Calculated properties

[HSE06] AgSO4 in P21/m: computed Eg = 1.88 eV